formula  symmetry  theory  result
BeS  P42/mnm  r²SCAN  atomic volume 15.1 Å³ per atom
PbSnS3  Pnma  r2SCAN+rVV10  occupation n_6s per Pb atom 1.9; band center ε_6s − E_VBM of occupied Pb states -6.84 eV; occupation n_6p per Pb atom 1.5; occupation n_5s per Sn atom 1.2; band center ε_5s − E_VBM of occupied Sn states -8.14 eV; occupation n_5p per Sn atom 2.0
Fe2CoSn  F-43m  r²SCAN  ε′(633 nm) -5.5; imaginary part of the dielectric function at 633 nm 23
La2MnGa6  Fm-3m  r²SCAN  formation energy -0.63 eV per atom
Na2U2SnSe6  C2/m  r2SCAN+rVV10  theoretical band gap of the insulating spin channel 2.02 eV
CaAl2S4  Fddd  r²SCAN  energy spacing of the two uppermost valence bands 0.00 eV
TiIr3B4  P6_3/m  r²SCAN  formation energy -0.50 eV per atom
C18H18O4  P-1  r2SCAN with spin–orbit coupling  spin-orbit-induced spin splitting in the valence band 0.00 meV; spin-splitting parameter α of the valence band 0.00 eV Å; conduction-band spin splitting Δc 0.00 meV; spin-splitting parameter α of the conduction band 0.00 eV Å
Rb3Dy2ErO6  C2/m  r2SCAN shifted to the HSE06 gap  index of refraction at 589 nm for light polarized perpendicular to the ab-plane 1.81; index of refraction for a-polarized light (589 nm) 1.88; refractive index for 589 nm light polarised parallel to the b-axis 1.88
LaPt3S4  Pm-3n  r²SCAN  atomic volume 19.1 Å³ per atom
Rb2UTaS6  R-3m  r2SCAN+rVV10  magnitude of the spin contribution to the uranium magnetic moment in the presence of SOC 0.97 μB
Hf4MnIn3  P4/mmm  r²SCAN  magnitude of the spin contribution to the manganese magnetic moment in the presence of SOC 3.54 μB; net spin magnetic moment including spin–orbit interaction 2.04 μB per formula unit
Li4Y3PuSe8  R-3m  r²SCAN  formation energy -1.91 eV per atom
C16H19FO  P21  r2SCAN+rVV10  electron density-of-states effective mass 7.1 m₀; conduction band effective density of states Nc at room temperature 4.8e+20 cm^-3; E_CB2 − E_CB1 0.06 eV; hole density-of-states effective mass 19 m₀; 300 K effective density of valence-band states NV 2e+21 cm^-3; energy spacing of the two uppermost valence bands 0.00 eV
Y2ZnInAl  P2_1/m  r²SCAN  elastic constant C44 51.4 GPa; elastic constant C55 31.1 GPa; elastic constant C66 53.6 GPa; elastic constant C15 5.2 GPa; elastic constant C25 -8.2 GPa; elastic constant C35 6.0 GPa
Ba4Ti3O10  I4/mmm  r²SCAN  effective mass of holes in the a–b plane 1.8 m₀